DFT results

orthorhombic Pt2Pd2Gd (space group Cmmm) was studied in r2SCAN, where its first-step N2 uptake by mass equals 0.5 %.